First-principles data

We ran GAM on GaAl<sub>2</sub>Zn<sub>3</sub>Ir<sub>6</sub> [Cmmm, No. 65] and found that its density of states within about 0.4 eV of the Fermi level is 0.306 states/eV per atom.